Computed values

- ZrMnSi (space group Pnma), ferromagnetically ordered: PBE D(E) averaged from about 0.4 eV below to about 0.4 eV above E_F 0.737 states/eV per atom, spin polarization P close to the Fermi level 13.30 %, maximum site-projected spin moment 1.644 μ_B
- Li₃V₃S₅Se (space group Cm): PBEsol D(E) averaged from about 0.4 eV below to about 0.4 eV above E_F 0.480 states/eV per atom
- NaCl-type CdSe: rev-vdW-DF2 (remark: doubtful) D(E) averaged from about 0.4 eV below to about 0.4 eV above E_F 0.192 states/eV per atom
- WNb3S8 (space group P-6m2), +2% biaxial strain in the (0001) plane, other dimensions held: PBE+D3(BJ) (remark: doubtful) D(E) averaged from about 0.4 eV below to about 0.4 eV above E_F 0.525 states/eV per atom
- W5Ge3Si7 (space group Fmm2): PBE D(E) averaged from about 0.4 eV below to about 0.4 eV above E_F 0.177 states/eV per atom
- Pt₂Ni₆GeSi₇ (space group Pm), (001)-plane biaxial strain: -2%: r2SCAN D(E) averaged from about 0.4 eV below to about 0.4 eV above E_F 0.301 states/eV per atom, strain energy per atom 10.16 meV atom⁻¹, direction-averaged in-plane stress σ_ip (positive for tension) -6.314 GPa
- Ta₇WC₆Si₂ (space group Cm), uniaxial strain ε = -0.8% along [001]: PBEsol D(E) averaged from about 0.4 eV below to about 0.4 eV above E_F 0.378 states/eV per atom
- TiV₂NbSi₈ (space group Pmm2), (001)-plane biaxial strain: -1%: r2SCAN D(E) averaged from about 0.4 eV below to about 0.4 eV above E_F 0.446 states/eV per atom, strain energy per atom 3.108 meV atom⁻¹, direction-averaged in-plane stress σ_ip (positive for tension) -3.801 GPa
- W₂MoReSe₈ (space group P3m1), uniaxial strain ε = +2% along [1-100]: PBE+D3(BJ) D(E) averaged from about 0.4 eV below to about 0.4 eV above E_F 0.252 states/eV per atom, spin polarization P close to the Fermi level 16.78 %, maximum site-projected spin moment 0.379 μ_B, strain energy per atom 2.897 meV atom⁻¹, uniaxial tensile stress (negative in compression) 2.593 GPa
- HfTa₂N₃ (space group P2/m): r2SCAN D(E) averaged from about 0.4 eV below to about 0.4 eV above E_F 0.343 states/eV per atom
- NiCr2Se4 (space group Fd-3m): PBEsol (remark: doubtful) D(E) averaged from about 0.4 eV below to about 0.4 eV above E_F 0.546 states/eV per atom, spin polarization P close to the Fermi level 57.44 %, maximum site-projected spin moment 2.788 μ_B
- Pd₇Ge₂Si₂ (space group P3m1): PBE D(E) averaged from about 0.4 eV below to about 0.4 eV above E_F 0.325 states/eV per atom